DFT results

* LaLi3 (space group #221): PBE (remark: doubtful: the cell and its end members may not have kept one structure) ΔE_mix vs. Fm-3m La and Fm-3m Li 275.3 meV per atom